Si–N bond cleavage in the silicon nitride cluster model Si(NH2)2F-NHSiH3 by HF with H3PO4 in aqueous solution, 3 further explicit waters, etchant at 1 mol/L, its parts already together, associative path by LC-ωPBE-D3(BJ)/SMD//B3LYP-D4 (remark: this method missed its lab check; probably overstates the barrier, as another protonated group would leave first; ωB97M-V's Si-N barriers are far below those from measured etch rates) → Gibbs free energy of activation ΔG‡ at 25 °C for the greatest climb from the reactants or any previously reached minimum 44.9 kJ/mol, log10(k_Eyring/s⁻¹) per bond at 25 °C with 1 mol/L pre-associated etchant 4.9
aqueous reaction between the OH⁻ anion and SiHF2-H that breaks the Si–H bond, 3 further explicit waters, etchant at 1 mol/L, associative path by DLPNO-CCSD(T)/CBS//B3LYP-D4 plus ωB97M-V/SMD solvation (remark: this method missed its lab check; another path, with a much lower barrier, may be taken instead) → Gibbs free energy of activation ΔG‡ at 25 °C for the greatest climb from the reactants or any previously reached minimum 84.6 kJ/mol, base-10 logarithm of the per-bond Eyring rate in s⁻¹ at 25 °C and an etchant concentration of 1 mol L⁻¹ -2.0
the aqueous cleavage of the Si-N bond of Si(NH2)3-NHSiH3 (a cluster model of silicon nitride) by acetic acid, 3 further explicit waters, etchant at 1 mol/L, an alternative to the lowest path found, associative path by LC-ωPBE-D3(BJ)/SMD//B3LYP-D4 (remark: this method missed its lab check; ωB97M-V's Si-N barriers are far below those from measured etch rates) → Gibbs free energy of activation ΔG‡ at 25 °C for the greatest climb from the reactants or any previously reached minimum 101.7 kJ/mol
the aqueous oxidation of the Si-Si bond of SiH2(SiH3)-SiH3 (a cluster model of silicon) by ClO⁻, 3 further explicit waters, etchant at 1 mol/L, multistep oxidation by DLPNO-CCSD(T)/CBS//B3LYP-D4 plus ωB97M-V/SMD solvation (remark: this method missed its lab check) → Gibbs free energy of activation ΔG‡ at 25 °C for the greatest climb from the reactants or any previously reached minimum 63.4 kJ/mol, base-10 logarithm of the per-bond Eyring rate in s⁻¹ at 25 °C and an etchant concentration of 1 mol L⁻¹ 1.7